When 2H-SnS2 (P-3m1) (+4.5% shear strain between [11-20] and [1-100]) is calculated with rev-vdW-DF2, the E(ε) − E(0) is 6.483 meV atom⁻¹ and the τ is 1.998 GPa.
We ran HSE06 on AlB3P2As2 (Cmm2) and found that its E_form is -0.14 eV/atom.